Sc2PCl3 (P4/mmm) / DFT-r2SCAN / D(E) averaged from about 0.2 eV below to about 0.2 eV above E_F 0.280 states/eV per atom
B2 CoFe (Pm-3m) / DFT-PBE (remark: without LO-TO splitting) / ω_max(Γ) 248 1/cm
ordered Hf0.25Ti0.75Se2 (#215) / GFN1-xTB (tight binding) / volume 20.4 Å3/atom
Al2NP (#156) / PBEsol+D3(BJ) / bulk modulus 117 GPa
ordered Mg0.25Zn0.75S (#25) / DFT-PBE / volume 20.9 Å3/atom
Ba3MgP2O (#123) / DFT-PBE / theoretical minimum direct energy gap 0.694 eV
cadmium zinc selenide CdZn2Se3 (#156), +1.5% uniaxial strain along [11-20], other dimensions held / DFT-PBE / m_e* 0.07 mₑ
lanthanum gallium indium oxide LaGaIn2O6 (#146) / DFT-PBE / G_H 51.96 GPa / polycrystalline Young's modulus (Hill) 137.9 GPa / elastic stiffness c11 239.7 GPa / elastic stiffness c12 127.4 GPa / elastic stiffness c13 78.80 GPa